Formula	Case	Theory	Remark	Result
amorphous In-Ga-Zn-O (In:Ga:Zn = 1:1:2)	O atom (neighbours Ga at 1.97 Å (which has 4 O), Ga at 1.98 Å (4 O), Zn at 1.99 Å (4 O), In at 2.31 Å (5 O); 1.99 Å from the defect) at an O vacancy (charge +2; the missing O was bonded to 1 Ga and 3 Zn; nearest metals Zn at 1.7 Å, Zn at 2.4 Å, Ga at 2.4 Å, Zn at 3.0 Å and Ga at 3.3 Å)	HSE06 ΔSCF on r²SCAN geometries	not checked against measurements; a learned potential made the glass; includes a lasting rearrangement of the glass; without the cell's charged background, about 0.2 eV higher per unit of positive charge	core-level O 1s binding-energy shift (relative to its element's mean in the defect-free film) 0.52 eV
a-SiO$_{2}$ on a-InGaZnO$_{4}$ (model 2)	O atom (bonded to 1 Ga at 1.82 Å, 1 Zn at 1.98 Å and 1 In at 2.05 Å; 2.1 Å from the defect's centre; 1.8 Å into the amorphous InGaZnO4 from the interface) at a Ga vacancy with added H (charge -2; 1.1 Å into the amorphous InGaZnO4 from the interface) in a stack	r²SCAN ΔSCF on HSE06 geometries	atoms' shifts narrowly missed their lab check; one small model of the interface; includes a wider rearrangement of the stack; atoms move off their sites	core-level O 1s binding-energy shift (relative to the mean line inside the amorphous InGaZnO4 without the defect) -1.09 eV
amorphous gallium-zinc oxide (1:1 Ga:Zn)	O atom (neighbours Ga at 1.85 Å (which has 4 O), Ga at 1.91 Å (4 O), Zn at 2.11 Å (4 O); 1.55 Å from the defect) at an O vacancy (charge +2; the missing O was bonded to 2 Ga and 2 Zn; nearest metals Ga at 1.8 Å, Ga at 2.0 Å, Zn at 2.1 Å, Zn at 2.6 Å and Zn at 3.4 Å)	LAK ΔSCF on r²SCAN geometries	not checked against measurements; a learned potential made the glass; without the cell's charged background, about 0.2 eV higher per unit of positive charge	core-level O 1s binding-energy shift (relative to its element's mean in the defect-free film) 0.59 eV
clean α-Al$_{2}$O$_{3}$(0001) surface	O atom (bonded to C; one of 3 alike) of intact adsorbed dicobalt hexacarbonyl tert-butylacetylene, surface coverage 0.73 nm⁻²	r²SCAN ΔSCF on r²SCAN+rVV10 geometries	not checked against measurements; a bond of the surface opens; less sure, as electrons probably drifted into a level that the hole pulls down	core-level O 1s binding-energy shift (relative to O bonded to C in gaseous CCTBA) -0.03 eV; final-state (screening) part of the O 1s shift (relative to O bonded to C in gaseous CCTBA) -0.82 eV